Computed values

formula, case, theory, remark, result
gas-phase dissociative electron attachment e⁻ + Me2S → SMe + CH3⁻, parent molecule: dimethyl sulfide, B2GP-PLYP-D3(BJ)//ωB97X-D3(BJ), not checked against measurements, thermochemical threshold energy at 0 K 3.03 eV
the gas-phase reaction MoO2Br2 + NH3 → MoO2Br(NH2) + HBr, -, transition-state theory on r²SCAN-D4//PBE0-D3(BJ), not checked against measurements; the barrier from the reactants' complex may be much higher, log10 of the rate per molecule in s⁻¹ under 100 Pa of the co-reactant (200 °C) -4.4; log10 of the rate per molecule in s⁻¹ under 100 Pa of the co-reactant (300 °C) -3.1; log10 of the rate per molecule in s⁻¹ under 100 Pa of the co-reactant (400 °C) -2.2
(2×2) oxygen-covered Ru(0001) surface (¼ ML in threefold hcp sites), "RuO4 adsorbed, 1.01 nm² periodic slab, gas held at 10 Pa", transition-state theory on r²SCAN+rVV10, "not checked against measurements; a lower, reacted state exists", "log10 of the equilibrium fractional coverage by the intact molecule, ignoring reactions (250 °C) 0.0"
the Σ97 (5 5 12)[1-10] symmetric tilt grain boundary in bcc Mo, -, PBEsol + Landauer transport, the same calculation in r2SCAN missed its lab check, specific resistance 0.710 fΩ m²; mean electron reflection probability 47.0 %; Landauer conductance per area 0.6620 ×10¹⁵ S/m²
gas-phase reaction ZnMe2(NH3) → ZnMe2 + NH3, -, a collision-limit estimate on PBE0-D3(BJ), not checked against measurements, log10 of an upper bound on the high-pressure rate constant in s⁻¹ (200 °C) 12.3; log10 of an upper bound on the high-pressure rate constant in s⁻¹ (300 °C) 12.7; log10 of an upper bound on the high-pressure rate constant in s⁻¹ (400 °C) 13.1
amorphous InGaZnO4 (cooled at 270 K/ps), "Ga atom (bonded to 4 O; 3.20 Å from the defect) at interstitial H (charge -1; as H on metal; nearest metals Zn at 1.7 Å, In at 1.9 Å, Zn at 2.6 Å, Ga at 2.8 Å and Ga at 3.0 Å)", HSE06 on r²SCAN geometries, such values missed their lab check; a learned potential made the glass; usually not the lowest form at this charge, quadrupole coupling C_Q of ⁷¹Ga 7.3 MHz
"unsaturated Ge bond with Ge_2Si back-bonds near the SiO2/Si0.25Ge0.75(001) interface, Si0.25Ge0.75 being strain-free", "0.5 Å into the Si0.25Ge0.75 from interface 2, total charge +1, reaction: Ge-H + H in a bond of the channel → bare Ge + H2", DFT-r2SCAN, one path at one site in one model; the same calculation in HSE06 missed its lab check, "energy of the initial state relative to the neutral dangling bond alone, H2 in the gas and a hole at the valence edge of Si0.25Ge0.75 -0.02 eV; energy of the transition state relative to the neutral dangling bond alone, H2 in the gas and a hole at the valence edge of Si0.25Ge0.75 1.30 eV; energy of the final state relative to the neutral dangling bond alone, H2 in the gas and a hole at the valence edge of Si0.25Ge0.75 0.72 eV"
the reaction CO2* → CO* + O* on Ir(111) precovered with 5.8 CO per nm², 1.03 nm² cell, optB88-vdW//rev-vdW-DF2, the same calculation in rev-vdW-DF2 missed its lab check on clean surfaces' barriers, "activation barrier from the adsorbed reactant 0.81 eV; reverse activation barrier from the separately adsorbed products 1.23 eV; energy of the transition state relative to the gas-phase reactant 0.51 eV; energy of the transition state less that on the clean surface, both relative to the gas 0.19 eV"
V adatom on free-standing graphene with a divacancy, at its adsorption site, r²SCAN+rVV10, this method missed its lab check, distance from the sheet's mid-plane 0.75 Å
amorphous gallium zinc oxide with an atomic Ga:Zn ratio of 1:5, "Zn atom (bonded to 4 O at 1.93 to 2.22 Å), no defects, quench #2", r²SCAN with semicore states, such values missed their lab check; a learned potential made the glass, quadrupole coupling C_Q of ⁶⁷Zn 25.4 MHz
CH3CHCH2* dissociation to CH3CHCH* + H* on the Al3Sc(111) surface exposing both Al and Sc, -, harmonic transition-state theory on optB88-vdW//rev-vdW-DF2, the same calculation in rev-vdW-DF2 missed its lab check on barriers, "log10 of the forward rate constant in s⁻¹ (200 °C) 4.9; log10 of the forward rate constant in s⁻¹ (300 °C) 6.4; log10 of the forward rate constant in s⁻¹ (400 °C) 7.4; log10 of the backward rate constant in s⁻¹ (300 °C, per site at unit coverages) 4.6; log10 of the reaction probability per collision from the gas (300 °C) -4.0"
free pair of neutral argon and iodine atoms, "lowest-lying state found, central collision (b = 0), energy in the centre-of-mass frame", scalar-relativistic CCSD(T), not checked against measurements, distance of closest approach (at 1000 eV) 0.601 Å; distance of closest approach (at 3000 eV) 0.4052 Å